DFT results

r2SCAN meta-GGA gives AgIO4 (I41/a) an energy of formation of -0.1 eV per atom.

r2SCAN meta-GGA predicts that YNbSn (P4/nmm) has a volume of 24 Å³ per atom.

r2SCAN+rVV10 predicts that Au2SnBi (R3m) has an electrons per atom (filled shells, Au 5d) of 9.6, a band centre from the Fermi level (filled shells, Au 5d) of -4.88 eV, an electrons per atom (filled shells, Sn 5s) of 1.7, a band centre from the Fermi level (filled shells, Sn 5s) of -7.12 eV, an electrons per atom (filled shells, Sn 5p) of 2.6 and a band centre from the Fermi level (filled shells, Sn 5p) of -3.73 eV.

r2SCAN meta-GGA predicts that Sc3Cu6Ga5 (Immm) has a unscreened plasma energy of free electrons of 4.26 eV, a least unscreened plasma energy over polarisations of 3.25 eV, a lowest plasmon of 14.36 eV, a plasmonic quality −ε1/ε2 at 633 nm of 0.47, a sunlight absorbed by an opaque piece of 38 % and a daylight through a 10 nm film of 33 %.